First-principles data

Al₂Cl₆ on an otherwise clean Cu(111) surface, not dissociated, surface concentration 1.14E14 cm-2 by rev-vdW-DF2 (remark: the same calculation in r2SCAN+rVV10 missed its lab check; partly dissociated, with a bond stretched by over 18%; at best metastable, as a reacted form is lower in r2SCAN+rVV10) => adsorption energy (negative if bound) -1.37 eV
a 2-atom Cu cluster on θ-TaN(0001), with a full layer of NH in the places of the next N, lowest heaped or upright form by PBEsol (remark: an idealized termination) => shortest intracluster Cu–Cu distance 2.24 Å, d_min(N_surf) 2.06 Å, Bader net charge on the supported cluster (positive = electron-deficient) 0.11 e, m_s of the cluster (Hirshfeld, net) 0.0 Bohr magnetons, adhesion energy from a single-point free-cluster reference at the supported geometry (positive if bound) 1.53 eV
[Fe(NH₃)(OH)(H₂O)₃]+ in aqueous media, trigonal bipyramidal, quintet by ωB97M-V/SMD//B3LYP-D4 with no outer waters => Fe–NH3 Wiberg bond index 0.23, Fe–OH Wiberg bond index 0.41, lowest Fe–O(H2O) WBI 0.13, largest Wiberg index between iron and any aqua ligand 0.16
the reaction Ti(N(CH3)2)3(Cp)* → Ti(cyclo[CCHCHCHCH])(N(CH3)2)3* + H* on N/Ti-terminated TiN(100) by r2SCAN+rVV10//rev-vdW-DF2 (remark: this method puts whole depositions too far uphill) => ΔE_rxn (species adsorbed separately) -1.11 eV
gas-phase reaction TiCl3(NHMe) → TiCl3 + NHMe by a collision-limit estimate on r2SCAN-D4//PBE0-D3(BJ) (remark: not checked against measurements) => log10 of the upper-bound first-order rate constant (s⁻¹) in the high-pressure limit at 200 °C -17.0, log10 of the upper-bound first-order rate constant (s⁻¹) in the high-pressure limit at 300 °C -10.8, log10 of the upper-bound first-order rate constant (s⁻¹) in the high-pressure limit at 400 °C -6.5
atomic O adsorbed on α-cristobalite SiO2(101) with 4.9 Si-H per nm², coverage 0.61 per nm² by HSE06-D3//r2SCAN+rVV10 (remark: not checked against measurements; at best metastable, as a reacted form is lower in r2SCAN+rVV10; a bond of the surface opens) => adsorption energy (negative if bound) -1.04 eV, binding energy relative to ½ O₂ (negative = more stable than ½ O₂) 1.67 eV
gaseous CoBr, name: cobalt monobromide by ωB97M-V//ωB97X-D3(BJ) (remark: not checked against measurements) => adiabatic ionization energy (AIE) 8.64 eV, VEA 1.28 eV
substrate-free HfO₂ film 2 cation layers thick, cut parallel to the (100) plane of the cubic Fm-3m crystal, bare slab, symmetry preserved by r2SCAN+rVV10 (remark: not checked against measurements) => energy of the parent bulk crystal relative to the bulk monoclinic (P21/c) phase 203.1 meV per cation
amorphous Al₂O₃ network, reaction Al-O + HF → Al-F + H-O of one molecule with one Al-O bond, scission of a representative 1.74 Å bond, with 4 O around the attacked aluminum and 3 Al around the leaving oxygen, whose other bonds lie 114° and 116° from it by r2SCAN+rVV10 (remark: this method missed its lab check on reaction energies; a learned potential made the glass; other bonds change too; the search is unsure in glasses with a metal; the molecule splits at another bond first; the attacked bond doesn't fully break) => reaction free energy (25 °C, 1 bar of each gas) 0.89 eV, reaction free energy (400 °C, 1 bar of each gas) 1.48 eV, reaction free energy (900 °C, 1 bar of each gas) 2.25 eV
Si(100)-(2×1), with one Cl on each dimer atom, reaction Cl* + Si2H6 → H* + SiH2(SiH3)Cl, 1.18 nm² cell, gas at 10 Pa by transition-state theory on HSE06-D3(BJ)//r2SCAN+rVV10 (remark: r2SCAN+rVV10 missed its lab check on sticking probabilities; a lower, reacted state exists) => Arrhenius activation energy for reaction from the adsorbed state (250 °C) 1.51 eV, lg(k/s⁻¹) for the reaction starting from the adsorbed state, 250 °C -3.4, log10(k_rev/s⁻¹) at 250 °C 0.1, log10 of the reactive sticking coefficient at 250 °C -16.3
bct In by RPBE (remark: not checked against measurements) => areal ballistic conductance for transport normal to the (001) plane 0.963 ×10¹⁵ S/m², areal ballistic conductance for transport normal to the (100) plane 0.904 ×10¹⁵ S/m², areal ballistic conductance for transport normal to the (110) plane 0.956 ×10¹⁵ S/m², areal ballistic conductance for transport normal to the (101) plane 0.943 ×10¹⁵ S/m², areal ballistic conductance for transport normal to the (111) plane 0.927 ×10¹⁵ S/m², average Sharvin conductance per unit area over all plane orientations 0.935 ×10¹⁵ S/m²
Mo(110), with half a layer of O in threefold hollows (2×1), C atom (bonded to H, 2 C and Ru; one of 5 alike) of intact adsorbed RuCpEt(CO)2, coverage 0.89 per nm² by RPBE ΔSCF on r2SCAN+rVV10 geometries (remark: not checked against measurements) => core-level C 1s binding-energy shift (relative to C bonded to H, 2 C and Ru in gaseous RuCpEt(CO)2, after adding the adsorbate-free surface's work function) -1.20 eV